1. Si on Hf's site near the interface of monoclinic HfO2(001) on amorphous SiO2, 1.3 Å into the monoclinic HfO2 from interface 1, at a site bonded to 7 O: r2SCAN (remark: one site in one model; involves a charge at which the stack's own anions bond to each other; the same calculation in HSE06 missed its lab check) Hubbard U of the defect level, U_eff, with q = +1 as the middle charge state 0.02 eV
2. thermal ALD of Ni2Al3 on Al-terminated Ni2Al3(10-11) using Ni(CO)4 and then AlH(CH3)2, doses: 10 Pa for 2 s then 100 Pa for 10 s, with 5 s purges: a mean-field microkinetic model on rev-vdW-DF2 (worse than guessing on published processes) (remark: this model missed its lab check; growth from the precursor alone may be false; the model has no sink for the precursor's carbon, so any that stays limits growth; the cycles deposit an excess of the co-reactant's metal, with solid Al2O3 favoured; the co-reactant alone keeps depositing its own metal; not yet steady) net Al GPC at 200 °C 45000 atoms/nm², net Ni GPC at 200 °C 0.015 atoms/nm²
3. atomic oxygen incorporated interstitially just below the (100)-oriented Cu surface, the most weakly bound atom of an adsorbed layer of 5.1 O atoms/nm² (3 per cell), with the others left on the surface, most stable site 2.15 to 4.3 Å deep: rev-vdW-DF2 frozen-host frequency of the lowest-lying of the three vibrational modes of the oxygen atom 341 cm^-1, O vibrational frequency (second highest of three modes, frozen lattice) 400 cm^-1, ν_max(O) (highest of 3 modes, fixed host) 402 cm^-1
4. N2H4* → NH2NH* + H* on acac-precovered Ir(211) (1.6 acac/nm²), 1.82 nm² cell, acac: acetylacetonate: harmonic transition-state theory on RPBE//rev-vdW-DF2 (remark: the layer rearranges into a higher form than its reference, and a lower one may exist; the layer has a lower arrangement that the search missed; the layer rearranges into a lower form than its reference; the search may have missed a lower arrangement of the layer) log10 k_f(200 °C) in s⁻¹ 6.1, log10 k_f(300 °C) in s⁻¹ 7.4, log10 k_f(400 °C) in s⁻¹ 8.3, log10 of the reverse reaction rate per site in s⁻¹ at unit coverages and 300 °C 2.7
5. reactant-side minimum of the gas-phase protolysis Cu(acetylacetonate)2 + (CH3)3CNH2 → Cu((CH3)3CNH)(acetylacetonate) + acetylacetone, doublet; Hacac: acetylacetone (enol), acac: acetylacetonate: ωB97M-V//ωB97X-D3(BJ) (remark: not checked against measurements) H − H(separated reactants) at 298 K -55.5 kJ/mol
6. amorphous In-Ga-Zn-O (In:Ga:Zn = 1:4:1), O atom (neighbours Ga at 1.95 Å (which has 5 O), Ga at 2.10 Å (5 O), In at 2.14 Å (5 O), In at 2.17 Å (6 O); 2.45 Å from the defect) at an O vacancy (charge 0; the missing O was bonded to 1 In, 2 Ga and 1 Zn; nearest metals Ga at 1.5 Å, Zn at 1.7 Å, Ga at 2.3 Å, In at 2.3 Å and Ga at 3.5 Å), 1 eV broadening, energy scale calibrated to ZnO's measured peak: r²SCAN with half a core hole (remark: not checked against measurements; a learned potential made the glass) oxygen K-edge photoabsorption cross section at peak 1 of 4 1.09 Mb, O K-edge absorption cross section at the 2nd of 4 peaks 0.76 Mb, O K-edge XANES peak cross-section (peak 3 of 4) 0.97 Mb, σ_abs at the 4th of 4 O K-edge maxima 0.57 Mb
7. cubic BN, vacant N site adjacent to a substitutional Si impurity at the B site, charge -1, spin 1/2, about C1 symmetry, nucleus: B with 3 N at 1.54 to 1.56 Å and 1 Si at 2.14 Å, with the most spin: HSE06 ¹¹B nuclear quadrupole coupling eQV_zz/h 0.44 MHz, η_EFG 0.49, site spin magnetisation (Voronoi-cell integration) 0.378 electrons, local s-channel spin population (PAW-sphere projection) 0.044 electrons, site-projected net spin of p character (PAW sphere) 0.211 electrons
8. amorphous In-Ga-Zn-O (In:Ga:Zn = 2:3:1), O atom (bonded to 2 In, 1 Ga and 1 Zn at 1.92 to 2.36 Å), defect-free, quenched sample 6: r2SCAN (remark: such values missed their lab check; a learned potential made the glass; the sign means little, as η is near 1) ¹⁷O NMR quadrupolar coupling parameter C_Q 1.32 MHz, quadrupolar asymmetry 0.90
9. α-cristobalite SiO2(101) at a hydroxyl coverage of 4.9 nm⁻² (one OH per silanol Si), reaction O-Ta(OEt)4* + H2O → O-Ta(OH)(OEt)3* + EtOH (co-reactant's ligand exchange; following O-H* + Ta(OEt)5 → O-Ta(OEt)4* + EtOH; the grafted Ta is bonded to one O and one OH of the surface), 1.63 nm² cell: HSE06-D3(BJ)//r²SCAN+rVV10 with a ωB97M-V cluster correction (remark: r2SCAN+rVV10 missed its lab check on barriers) E(TS) − E(adsorbed reactants) 0.37 eV, energy of the transition state with respect to the infinitely separated reactants -0.44 eV, backward activation energy from the adsorbed product complex 0.11 eV
10. amorphous Al2O3 film with TiN(001) top and bottom electrodes, added O atom (bonded to 6 Ti at 2.16 to 2.21 Å; 4.2 Å into the electrode from the electrode's outer plane) at O on N's site (4.2 Å into the electrode from the electrode's outer plane) in a stack: PBEsol ΔSCF on r²SCAN geometries (remark: atoms' shifts narrowly missed their lab check; one small model of the interface; the stack has a lower, rebuilt form) O 1s CEBE (zero at E_F, scale calibrated to one measured line) 531.51 eV
11. gaseous CH3CH2NH2, 10 Pa in 100 Pa of N2: unimolecular rate theory on r²SCAN-D4//PBE0-D3(BJ) (remark: the same calculation in ωB97M-V missed its lab check on main-group rates) lg(k/s⁻¹) at 100 °C, total for one-step unimolecular decomposition -24.5, lg(k/s⁻¹) at 200 °C, total for one-step unimolecular decomposition -15.6, lg(k/s⁻¹) at 300 °C, total for one-step unimolecular decomposition -9.9, lg(k/s⁻¹) at 400 °C, total for one-step unimolecular decomposition -6.0, temperature giving a total first-order rate constant of 0.01 s⁻¹ for one-step unimolecular decomposition 555 °C
12. cubic ZrN (Fm-3m, No. 225), under a constant hydrostatic tension of 2 GPa, in shear on (110) along [1-10], other stresses relaxed, stress and strain counted from the hydrostatic state: r2SCAN normal strain ε_n across the shear plane at γ = 1.4% 0.0 %, normal strain ε_n across the shear plane at γ = 3.5% 0.2 %, normal strain ε_n across the shear plane at γ = 7% 0.7 %, normal strain ε_n across the shear plane at γ = 10.5% 1.7 %
13. amorphous Ga-Zn-O with Ga:Zn = 5:1, O atom (bonded to 3 Ga; 3.52 Å from the defect) at an O vacancy holding two H (charge 0; as two H on metals; the missing O was bonded to 3 Ga; nearest metals Ga at 1.7 Å, Ga at 1.9 Å, Ga at 2.1 Å, Zn at 2.9 Å and Ga at 3.0 Å): r2SCAN (remark: not checked against measurements; a learned potential made the glass; with the core hole its sign may differ) initial-state O 1s core-level binding energy shift relative to the O average in the defect-free film -0.32 eV, initial-state O 1s core-level binding energy shift relative to the same atom in the defect-free structure 0.03 eV
14. HBr-covered rutile SnO2(110) (2.3 HBr/nm², initially bare), 1.29 nm² cell: r²SCAN+rVV10 (remark: sensitive to the slab's thickness) mean Bader charge before modification of surface O bonded to 1 H of the added atoms -1.22 e, mean atoms-in-molecules (AIM) Bader charge after the modification for surface O having 1 added H in its coordination shell -1.26 e, pre-modification average O–Sn back-bond distance (bonds that remain unbroken) at surface O sites that bind 1 added H 1.978 Å, final mean length of surviving O–Sn back bonds at surface O coordinated by 1 added H 2.101 Å
15. conversion of the adsorbed copper complex Cu(dmap)2 into Cu(CH3N(CH3)CH2C(CH3)O)(dmap)* + H* on Al-terminated θ-CuAl2(001) bearing 2.7 C2H5 per nm², 1.83 nm² cell, dmap: 1-dimethylamino-2-propoxide: rev-vdW-DF2 (remark: this method missed its lab check on clean surfaces' barriers; further bonds break past the saddle) transition-state energy relative to the gas-phase reactant -3.20 eV
16. ordered Hf0.5Zr0.5O2 (Pc, No. 7), substitutional N impurity at the O site adjacent to a substitutional F impurity at the O site, polar orthorhombic phase, Hf and Zr in alternate (001) planes, charge -1, spin 1/2, on the O site with 1 Hf and 2 Zr at a mean 2.11 Å and the O site with 2 Hf and 2 Zr at a mean 2.19 Å, about C1 symmetry, nucleus: Hf with 7 O at 2.06 to 2.23 Å, 3.38 Å from the atom with the most spin: DD-PBE0 on HSE06 geometries (remark: hardly checked against measurements for such a metal; the isotropic part lacks core polarization) ¹⁷⁷Hf Fermi contact hyperfine interaction 25.6 MHz, ¹⁷⁷Hf anisotropic hyperfine parameter b (A∥ = a + 2b) -0.87 MHz
17. capacitor at V = 0 (film: wurtzite Zn0.67Mg0.33O (0001), both electrodes: CoAl (001) with Al termination), 8 cation planes thick, ordered alloy with zigzag chains of the rarer cation, CsCl-type CoAl strained to fit the film, single domain, at the interface that the polarization points toward: r²SCAN+rVV10 (remark: not checked against measurements; an interface reacted; the film reconstructed here) out-of-plane separation Δz between the film's outermost cations and the electrode's terminating plane 2.57 Å, interface-plane rumpling on the electrode side 0.32 Å, net Bader charge on the half of the electrode adjacent to the interface 4.52 e/nm², average net Bader charge of the outermost O in the film -1.51 e, signed distance from the film's outermost cation plane to its outermost oxygen atom (outward positive) 1.31 Å
18. RhCl3 + Cl2 → RhCl5 (gas phase, oxidative addition): PBE0-D3(BJ)//ωB97X-D3(BJ) (remark: the same calculation in ωB97M-V missed its lab check on transition metals' reaction enthalpies; a ground state's spin is unsure; the path may end in a higher isomer of the product) enthalpy of reaction at 298 K -46.9 kJ/mol
19. Pt_Ni defect at a site 5.2 Å under the (100) surface of ferromagnetically ordered Ni: BEEF-vdW on rescaled rev-vdW-DF2 geometries (remark: the same calculation in rev-vdW-DF2 missed its lab check on pure metals) substitution energy of Pt for Ni relative to solid Pt and ferromagnetic bulk Ni -0.13 eV
20. F/Si(100)-(2×1) with F-Si-Si-F dimers, etch step Br2(g) → Br (on a further Si) + Br (on a further Si), with the surface's Si-Si parted (the first reaction of Br2 near the Si-Si back bond of (*Si)SiF3; once the site has reacted with 2 F2), 1.18 nm² cell: transition-state theory on RPBE//r²SCAN+rVV10 (remark: r2SCAN+rVV10 missed its lab check on barriers; another bond may react more easily) log10 of the forward rate per vacant site (s⁻¹) from the gas at a reactant partial pressure of 1 Torr and 25 °C -13.8, log10 of the forward rate per vacant site (s⁻¹) from the gas at a reactant partial pressure of 1 Torr and 250 °C -7.1, log10 of the forward rate per vacant site (s⁻¹) from the gas at a reactant partial pressure of 1 Torr and 600 °C -3.4
21. IrSi (Pnma), free-standing 1.88 nm thick (001) film, 24 atomic layers, both faces Si-terminated and cut 0.89 Å above the next Ir layer, 300 K, current along [010], by projection on atomic spheres: r2SCAN fraction of the ballistic conductance carried by layer 7 from the top (Ir) 8.2 %, fraction of the ballistic conductance carried by layer 8 from the top (Si) 0.6 %, fraction of the ballistic conductance carried by layer 9 from the top (Si) 0.5 %, fraction of the ballistic conductance carried by layer 10 from the top (Ir) 5.9 %, fraction of the ballistic conductance carried by layer 11 from the top (Ir) 6.6 %, fraction of the ballistic conductance carried by layer 12 from the top (Si) 0.4 %
22. InGaZnO4 (R3m) with Mn on 11.1% of the Zn sites (1.4×10²¹ cm⁻³), crystal with Ga and Zn in separate layers, periodic array of neutral dopants, at the undoped r2SCAN lattice, no spin-orbit coupling: r2SCAN (remark: not checked against measurements; one dopant per cell can't show mixed charge states) number of free carriers per dopant atom in the host bands 0.00
23. H/Ge(100)-(2×1) (1 ML, one H per dimer atom), C atom (in C6H14N; bonded to H, N and 2 C; one of 2 alike) of the adsorbed product of the step Ge-H* + SiH3(NiPr2) → Ge-NiPr2* + SiH4, coverage 0.78 per nm²: r²SCAN+rVV10 (remark: the product may have lower forms) C-H bond distance 1.09 Å, C-N bond distance 1.46 Å, C-C bond distance 1.53 Å, height above the topmost non-hydrogen atom of the adsorbate-free surface 3.0 Å
24. excess Tl atom dissolved in porous OSG (SiCOH) at two methyl groups per three Si, charge 0, mean over cells' lowest sites: r2SCAN (remark: the glass is a bond-switching model) net atomic charge of Tl from Bader analysis 0.11 e, total magnetization 1 μ_B
25. amorphous Al2O3 slab bearing 7.2 OH per square nanometer of surface, band of the bend of OH bonded to three Al (the higher in wavenumber of 2 such; one mode per cell) at the reacting site before the step O-H* + HfCl4 → O-HfCl3* + HCl, 1.1 nm² cell: PBEsol (remark: not checked against measurements; one small patch, and a learned potential made the glass; other bonds also changed, which the equation doesn't show) infrared intensity per cell for polarization perpendicular to the surface 0.4 km/mol
26. bare Ta(110), F atom (in C4F2; bonded to C; F-C 1.38 Å) of reacted hexafluorobutadiene (split into 4 × F (on Ta) and C4F2 (on Ta)), coverage 0.81 per nm²: r²SCAN+rVV10 (remark: other products may be lower) height above the topmost non-hydrogen atom of the adsorbate-free surface 2.9 Å
27. tetragonal HfO2, substitutional vanadium impurity at the Hf site: r2SCAN (remark: a lower state may be missing) unpaired electron count at charge -4 3
28. hexagonal AlV2C (P6_3/mmc, No. 194), Os diffusing by the vacancy mechanism, on Al's site, paired with a vacancy of Al: PBEsol on r²SCAN geometries (remark: the same calculation in r2SCAN missed its lab check; diffusion in real samples may be far faster) activation energy for diffusion including the vacancy formation energy relative to bulk aluminum 4.31 eV
29. orthorhombic Ni2Si (Pnma, No. 62), Sb impurity, rich limits set by the pure elements or spontaneous vacancies, ignoring other compounds: r2SCAN (remark: this method missed its lab check; this route is in doubt) equilibrium activation energy for diffusion by the Ni vacancy mechanism, relative to its most stable site (Ni-rich limit) 5.73 eV, equilibrium E_a for Ni-vacancy-assisted diffusion from the ground-state site, Si-rich 2.57 eV
30. vacancy-compensated Sc-doped HfO2 in the antipolar Pbca structure, 6.25% Sc on cation sites, 1.56% V_O on O sites, clamped to the polar phase's (111) plane at +3% biaxial strain, in its own lowest orientation, one quasi-random Hf30Sc2O63 cell: r2SCAN (remark: not checked against measurements) energy referenced to the polar Pca21 film 13.8 meV per formula unit
31. AlF2I adsorbed on Al-terminated D023-ZrAl3(110): r²SCAN+rVV10//rev-vdW-DF2 (remark: the same calculation in rev-vdW-DF2 missed its lab check) adsorption energy ΔE_ads (exothermic negative) -2.65 eV, formation energy referenced to solid Al and gas-phase HF, HI and H2 -6.12 eV
32. the aqueous cleavage of the Si-N bond of SiF3-N(SiH3)2 (a cluster model of silicon nitride) by F⁻, 6 further explicit waters, etchant at 1 mol/L, associative path: ωB97M-V/SMD//B3LYP-D4 (remark: this method missed its lab check; ωB97M-V's Si-N barriers are far below those from measured etch rates) in vacuo electronic energy contribution to the free energy of activation at 25 °C 97.1 kJ/mol, implicit solvation term in ΔG‡ (25 °C) -42.8 kJ/mol, zero-point energy contribution to the Gibbs free energy of activation at 25 °C -13.1 kJ/mol, thermal correction to ΔH‡ at 25 °C (ZPE not included) -5.3 kJ/mol, -TΔS term in the Gibbs free energy barrier at 25 °C 13.1 kJ/mol